wolframite-type magnesium molybdate, substitutional Ti impurity at the Mg site / the study of a defect in HSE06 (with r2SCAN's lattice and size correction) / donor level below the CBM (HSE06) 0.48 eV / HSE06 trap depth of the deepest defect level, relative to the nearest band edge 1.13 eV